CoSi2 (No. 225), He interstitial defect, at 1 bar He, assuming no compound formation | r2SCAN meta-GGA (remark: not checked against measurements) | common logarithm of the equilibrium He-to-host atom ratio in solid solution at 100 °C: -35.6 | common logarithm of the equilibrium He-to-host atom ratio in solid solution at 400 °C: -22.9 | common logarithm of the equilibrium He-to-host atom ratio in solid solution at 800 °C: -17.0
amorphous Ga2O3, Ga atom (neighbours O at 1.93, 1.96, 1.96, 2.01 and 2.23 Å; H at 1.64 Å; nearest metal Ga at 2.90 Å; 1.64 Å from the defect) at interstitial H (charge -1; as H on metal; nearest metals Ga at 1.6 Å, Ga at 2.0 Å, Ga at 2.7 Å, Ga at 2.9 Å and Ga at 2.9 Å) | r2SCAN meta-GGA (remark: such values missed their lab check; a learned potential made the glass; usually not the lowest form at this charge) | ⁷¹Ga C_Q: 23.4 MHz | asymmetry parameter of the nuclear quadrupole interaction: 0.83
3C-GaP, substitutional Te impurity at the P site neighboring a missing P atom, charge +1, spin 1/2, about C1 symmetry, nucleus: P with 4 Ga at 2.33 to 2.37 Å, 2.37 Å from the atom with the most spin | DD-PBE0 on HSE06 geometries (remark: this charge is never the stable one) | atomic spin population (Voronoi partitioning): 0.062 electrons
the gas-phase protolysis NbCp(CO)4 + HCl → NbCl(CO)4 + CpH | transition-state theory with Eckart tunneling on ωB97M-V//ωB97X-D3(BJ) (remark: this method missed its lab check on rates; a lower saddle may exist) | common logarithm of the high-pressure limiting rate coefficient in cm³ molecule⁻¹ s⁻¹ at 100 °C: -34.4 | common logarithm of the high-pressure limiting rate coefficient in cm³ molecule⁻¹ s⁻¹ at 200 °C: -29.9 | common logarithm of the high-pressure limiting rate coefficient in cm³ molecule⁻¹ s⁻¹ at 300 °C: -27.0 | common logarithm of the high-pressure limiting rate coefficient in cm³ molecule⁻¹ s⁻¹ at 400 °C: -24.9
cubic Y2O3 (No. 206), H interstitial defect, μ_tot(q = +1) = 0 μB, μ_tot(q = 0) = 1 μB | HSE06 hybrid DFT (remark: one charge is never the lowest (negative U); the host also self-traps holes; such energies were too low in their lab check) | vertical photoluminescence energy for hole capture at charge 0: 3.73 eV
2H-WSe2 (P63/mmc) with Cl on 6.25% of the Se sites (2.0×10²¹ cm⁻³), bulk layered crystal, periodic array of neutral dopants, at the undoped r2SCAN+rVV10 lattice, no spin-orbit coupling | TASK on r²SCAN+rVV10 geometries (remark: not checked against measurements) | Fermi level position above the conduction band edge of the undoped host in the rigid-band approximation (RBA) at the same electron count: 0.233 eV | density of states at E_F with the host bands unperturbed and E_F shifted to give the same electron concentration: 1.5e+22 per eV per cm³
the reaction Ni(CH2CHCH2)2* → Ni(CH2CHCH2)(CH2CCH2)* + H* on Ni-terminated δ-Ni2Si(100) (axes b < a < c) precovered with 2.9 N(CH3)2 per nm², 1.05 nm² cell | rev-vdW-DF2 (remark: this method missed its lab check on clean surfaces' barriers; the layer rearranges into a higher form than its reference, and a lower one may exist; an adsorbed state may be short-lived) | reaction barrier measured from the adsorbed reactant: 0.88 eV
SiC (No. 186), O_C at a 90° C-core Shockley partial on the (0001) basal plane, 4H polytype, Burgers vector 1/3⟨1-100⟩, line along ⟨11-20⟩, glide plane (0001), core structure: glide set, with the single-period reconstruction, one defect per 12.3 Å of line | HSE06 on r²SCAN geometries (remark: the same calculation in r2SCAN missed its lab check in Si; the clean core has a lower form, which was corrected for) | defect–dislocation interaction energy at E_F = E_g/2 above the VBM, attraction counted as positive, charge 0 at the core and +2 in bulk: 2.99 eV | defect–dislocation binding energy for q = 0, positive for attraction: 4.30 eV
a-In–Ga–Zn–O with cation ratio In:Ga:Zn = 2:3:1, O atom (bonded to 1 In and 2 Ga; to 2 In and 2 Ga without the defect; 2.33 Å from the defect) at an O vacancy holding one H (charge -1; as H on metal; the missing O was bonded to 2 In and 2 Ga; nearest metals Ga at 1.8 Å, In at 2.4 Å, Ga at 2.5 Å, In at 3.1 Å and In at 3.3 Å) | HSE06 on r²SCAN geometries (remark: such values missed their lab check; a learned potential made the glass; it may ionize in a larger cell; metals trap two of the electrons, and in HSE06 such forms are almost never as stable as charge +1) | electric quadrupole coupling constant C_Q of the O-17 nucleus: 5.07 MHz
a-In–Ga–Zn–O with cation ratio In:Ga:Zn = 2:1:3, O atom (bonded to 2 In, 1 Ga and 1 Zn at 1.92 to 2.33 Å), no defects, quench #7 | r²SCAN with semicore states (remark: such values missed their lab check; a learned potential made the glass) | electric quadrupole coupling constant C_Q of the O-17 nucleus: 3.16 MHz
NH2 adsorbed on Rh(111) precovered with 9.9 CO per nm², 1.01 nm² cell | r²SCAN+rVV10//rev-vdW-DF2 (remark: the same calculation in rev-vdW-DF2 missed its lab check on clean surfaces; the slab's lower magnetic state isn't used) | E_f (vs. NH3(g), H2(g)): -0.30 eV | shift in adsorption energy vs. the clean surface (positive if weaker): 0.27 eV
adsorbate-free Mo (110) facet, C atom (bonded to H, 2 C and Ru, and to Mo of the surface) of intact adsorbed Ru(EtCp)2, at a coverage of 0.89/nm² | r²SCAN ΔSCF on r²SCAN+rVV10 geometries (remark: not checked against measurements; partly dissociated, with a bond stretched by over 18%) | carbon 1s core-electron binding energy plus the adsorbate-free surface's work function, relative to C bonded to H, 2 C and Ru in gas-phase bis(ethylcyclopentadienyl)ruthenium(II) (1.43, 1.43 and 2.18 Å from its heavy neighbours): -1.06 eV | initial-state part of the C 1s shift (relative to C bonded to H, 2 C and Ru in gaseous Ru(EtCp)2, 1.43, 1.43 and 2.18 Å from its heavy neighbours, after adding the adsorbate-free surface's work function): 1.35 eV | final-state (screening) part of the C 1s shift (relative to C bonded to H, 2 C and Ru in gaseous Ru(EtCp)2, 1.43, 1.43 and 2.18 Å from its heavy neighbours, after adding the adsorbate-free surface's work function): -2.41 eV
Co (No. 194), step along the [-12-10] direction, of the type produced by an offcut toward (0001), on the (10-11)-oriented surface, monolayer-high step on the unreconstructed (30-34) vicinal surface, 14.5 Å wide terraces with closely spaced top two planes, PBEsol minimum-energy edge termination with 7-fold coordinated Co as its least coordinated atom | DFT (PBEsol) | reduction in step energy per period due to relaxation: 44 meV | broken-bond count per step-edge repeat length (terrace contribution subtracted, neighbour cut-off 2.92 Å): 1.44 | translational period parallel to the ledge: 2.45 Å | height difference between adjacent terraces: 1.87 Å
rutile GeO2 (P42/mnm) with F on 2.08% of the O sites (1.5×10²¹ cm⁻³), periodic array of neutral dopants, at the undoped r2SCAN lattice, no spin-orbit coupling | TASK on r²SCAN geometries (remark: not checked against measurements) | change in VBM energy due to doping, with the host atom cores as reference: -0.063 eV | retained spectral weight at the valence band maximum (VBM): 98 % | VBM weight on F: 0.2 % | conduction-band shift ΔE_c relative to the undoped crystal, aligned at the host cores: -0.137 eV | conduction-band-edge spectral weight after doping: 99 % | projection of the CBM state onto F: 0.5 %
rutile SnO2 (No. 136), substitutional Zn impurity at the Sn site neighboring a missing O atom, most stable configuration of each charge state | DD-r²SCAN (remark: not checked against measurements) | lowest principal elastic dipole moment at charge 0 (positive sign: defect expands the lattice): -5.6 eV | median of the three elastic dipole tensor eigenvalues for the defect with charge 0 (positive when the crystal tends to expand): 0.4 eV | highest principal component of the elastic dipole tensor, P_max (charge state 0, positive for expansion of the host): 7.9 eV
adsorbed NiCl2 on Ni(111) | RPBE//rev-vdW-DF2 (remark: the same calculation in rev-vdW-DF2 missed its lab check on binding energies) | free energy of adsorption with harmonic vibrational contributions at 200 °C and 10 Pa: -0.57 eV | free energy of adsorption with harmonic vibrational contributions at 300 °C and 10 Pa: -0.31 eV | free energy of adsorption with harmonic vibrational contributions at 400 °C and 10 Pa: -0.06 eV